Calculated properties

When a Si dangling bond (backed by three Si, a model of the Pb1 centre) near the interface of SiO2 on Si(001) under 1.5% biaxial compression (1.0 Å on the Si side of interface 1, EF − E_VBM(Si) = 0, against free H2 molecules) is calculated with r2SCAN meta-GGA (remark: one site in one model; not checked against measurements), the formation energy starting from the H-saturated site, charge state q = +1 is 1.14 eV, the formation energy starting from the H-saturated site, charge state q = 0 is 0.93 eV and the formation energy starting from the H-saturated site, charge state q = -1 is 1.64 eV.